Calculated properties

Formula  Symmetry  Functional  Calculated band gap E_g [eV]
SnGe₃Se₃Te  No. 8  r2SCAN  0.41
Ir2Co  C2/m  PBEsol+DMFT  0.00